First-principles data

Within PBEsol on rescaled r2SCAN geometries, the V_Ta–F complex in TaSi2 (space group P6222, No. 180) (vacancy creation plus F insertion beside 2 Si, HF dissociating to supply F and give off H2, removed Ta at the pure element's chemical potential) (remark: not checked against measurements) is found to have an energy of solution ΔE_sol (ZPE not included) of 4.66 eV and an energy of solution corrected for zero-point vibrations using r2SCAN frequencies of 4.60 eV.

Within r2SCAN+rVV10 on r2SCAN geometries, an additional In atom in F-doped silica glass (SiOF) with 7% F (total charge +2, E_F halfway between the band edges, sample mean over cells with the metal at each cell's lowest-energy site) (remark: not checked against measurements; the glass is a bond-switching model) is found to have an E_sol (ref. bulk In) of 3.56 eV and a solution energy (atomic In reference) of 0.92 eV.

Interstitial molybdenum in W2C (space group P-31m, No. 162) was studied in r2SCAN meta-GGA (remark: not checked against measurements), where its dissolution energy of Mo, referenced to bulk Mo equals 5.87 eV.

One N2 molecule in hydrogenated amorphous silicon (a-Si:H) containing 10% hydrogen (H12Si108 supercell) (site of lowest insertion energy in one supercell, nearest atom of the unperturbed glass 2.22 Å from its center, tightest contact N–H 2.42 Å) was studied in rev-vdW-DF2 on r2SCAN+rVV10 geometries (remark: not checked against measurements; a learned potential made the glass; for the intact gas, which may also react with the glass), where its solution energy (relative to the free gas, negative if bound) equals 0.17 eV.

an interstitial molybdenum impurity in amorphous hydrogenated carbon (a-C:H, 36% H) (in the 0 charge state, mean over the most stable site of each cell) was studied in DD-PBE0 on r2SCAN geometries (remark: not checked against measurements; the glass is a bond-switching model; an electronic state is unsure), where its solution energy (atomic Mo reference) equals -2.84 eV.

Within r2SCAN meta-GGA, Sb_i in amorphous Si3N4 (total charge +1, E_F halfway between the band edges, sample mean over cells with the metal at each cell's lowest-energy site) (remark: not checked against measurements; a learned potential made the glass; the guest binds to a flaw of the glass in some cells) is found to have an E_sol (ref. bulk Sb) of 3.49 eV and a solution energy (atomic Sb reference) of 0.95 eV.

an additional Rh atom in F-doped silica glass (SiOF) with 7% F (total charge +2, E_F halfway between the band edges, sample mean over cells with the metal at each cell's lowest-energy site) was studied in HSE06 on r2SCAN geometries (remark: not checked against measurements; the glass is a bond-switching model), where its solution energy (atomic Rh reference) equals 0.93 eV.

an interstitial metal atom, Cs, in organosilicate low-k dielectric (SiCOH) with [CH3]/[Si] = 2/3 (total charge +1, E_F halfway between the band edges, sample mean over cells with the metal at each cell's lowest-energy site) was studied in HSE06 on r2SCAN geometries (remark: not checked against measurements; the glass is a bond-switching model), where its solution energy (atomic Cs reference) equals -2.81 eV.

Gold incorporated on the aluminum sublattice in TiAl3 (space group I4/mmm, No. 139) (energetically preferred inequivalent site, rich-limit μ set by the bulk elements or by vacancies forming spontaneously, secondary compounds excluded) was studied in PBEsol on r2SCAN geometries (remark: not checked against measurements), where its heat of solution of bulk gold at the Ti-rich limit equals -0.52 eV and its heat of solution of bulk gold at the Al-rich limit equals 0.01 eV.

Within rev-vdW-DF2 on r2SCAN+rVV10 geometries, one H2O molecule in amorphous SiOₓ with x = 1.5 (modelled as Si44O66) (at one cell's lowest site, centred 2.78 Å from the nearest atom of the undisturbed glass, closest contact H to O 2.02 Å) (remark: not checked against measurements; the glass is a bond-switching model) is found to have a solution energy (relative to the free gas, negative if bound) of -0.53 eV.

Al_i in amorphous GeO2 (total charge +3, E_F halfway between the band edges, sample mean over cells with the metal at each cell's lowest-energy site) was studied in DD-PBE0 on r2SCAN geometries (remark: not checked against measurements; a learned potential made the glass), where its solution energy (atomic Al reference) equals -6.81 eV.

Within DD-PBE0 on r2SCAN geometries, Cu_i in amorphous La2Si2O7 (total charge +2, E_F halfway between the band edges, sample mean over cells with the metal at each cell's lowest-energy site) (remark: not checked against measurements; a learned potential made the glass) is found to have a solution energy (atomic Cu reference) of -2.37 eV.

Within PBEsol on r2SCAN geometries, an Ru atom added to borophosphosilicate glass (3 B : 2 P : 14 Si) (in the 0 charge state, mean over the most stable site of each cell) (remark: not checked against measurements; the glass is a bond-switching model) is found to have an E_sol (ref. bulk Ru) of 4.88 eV and a solution energy (atomic Ru reference) of -2.89 eV.

Within r2SCAN meta-GGA, copper on a lattice site in Hf (space group P63/mmc, No. 194) (remark: not checked against measurements) is found to have a dissolution energy of Cu, referenced to bulk Cu of 0.67 eV.

Within r2SCAN+rVV10 on rescaled r2SCAN geometries, the V_Al–Cl complex in IrAl (space group Pm-3m, No. 221) (Cl neighbouring 8 Ir and 6 Al, vacancy creation included, Cl from HCl precursor giving off H2, Al removed to its elemental phase) (remark: not checked against measurements; the real crystal is probably full of vacancies, unlike this ideal one) is found to have an energy of solution ΔE_sol (ZPE not included) of 6.73 eV and an energy of solution corrected for zero-point vibrations using r2SCAN frequencies of 6.72 eV.

One NO molecule in non-crystalline SiO2 (site of lowest insertion energy in one supercell, nearest atom of the unperturbed glass 3.14 Å from its center, tightest contact N–O 2.99 Å) was studied in rev-vdW-DF2 on r2SCAN+rVV10 geometries (remark: not checked against measurements; a learned potential made the glass; the search can miss sites where the gas takes an electron or reacts), where its solution energy (relative to the free gas, negative if bound) equals -0.34 eV.

One Xe atom in H-free a-SiO_xC_y with 9 at.% C (cell composition Si42C10O64) (site of lowest insertion energy in one supercell, nearest atom of the unperturbed glass 3.43 Å from its center, tightest contact Xe–O 3.47 Å) was studied in rev-vdW-DF2 on r2SCAN+rVV10 geometries (remark: not checked against measurements; the glass is a bond-switching model), where its solution energy (relative to the free gas, negative if bound) equals -0.37 eV.

Within r2SCAN+rVV10 on r2SCAN geometries, an extra Rh atom in amorphous Si3N4 (charge -1, Fermi level at mid-gap, mean over cells' lowest sites) (remark: not checked against measurements; a learned potential made the glass; the guest binds to a flaw of the glass in some cells) is found to have an E_sol (ref. bulk Rh) of 1.36 eV and a solution energy (atomic Rh reference) of -4.43 eV.

Within r2SCAN+rVV10, one N2 molecule in amorphous sp²-bonded BN (at one cell's lowest site, centred 2.74 Å from the nearest atom of the undisturbed glass, closest contact N to B 2.82 Å) (remark: not checked against measurements; the glass is a bond-switching model; for the intact gas, which may also react with the glass) is found to have a solution energy (relative to the free gas, negative if bound) of 0.04 eV and a ZPE correction to the solution energy of 0.04 eV.

One triplet O2 molecule in organosilicate glass (SiCOH) with CH2 as a quarter of its bridges (modelled as Si32C16O48H32) (at one cell's lowest site, centred 2.75 Å from the nearest atom of the undisturbed glass, closest contact O to H 2.65 Å) was studied in r2SCAN on r2SCAN+rVV10 geometries (remark: not checked against measurements; the glass is a bond-switching model; the search can miss sites where the gas takes an electron or reacts), where its solution energy (relative to the free gas, negative if bound) equals -0.10 eV.

Within PBEsol on r2SCAN geometries, interstitial molybdenum in TaC (space group Fm-3m, No. 225) (remark: not checked against measurements) is found to have a dissolution energy of Mo, referenced to bulk Mo of 10.85 eV.

Interstitial fluorine in TaN (space group P-62m, No. 189) (lowest-energy site, F coordinated by 4 Ta and 6 N, F from HF with H2 as by-product) was studied in r2SCAN meta-GGA (remark: not checked against measurements), where its energy of solution ΔE_sol (ZPE not included) equals 1.67 eV and its E_sol (with ZPE) equals 1.65 eV.

Within rev-vdW-DF2 on r2SCAN+rVV10 geometries, one Xe atom in organosilicate glass (SiCOH) with one methyl group to three Si (modelled as Si30C10O55H30) (at one cell's lowest site, centred 3.25 Å from the nearest atom of the undisturbed glass, closest contact Xe to H 3.30 Å) (remark: not checked against measurements; the glass is a bond-switching model) is found to have a solution energy (relative to the free gas, negative if bound) of -0.34 eV.

Lithium incorporated on the tungsten sublattice in WN (space group Pm-3m, No. 221) was studied in optB86b-vdW on r2SCAN geometries (remark: not checked against measurements), where its E_sol(Li), μ_Li = E_bulk(Li), μ_W = E_bulk(W) equals 1.60 eV.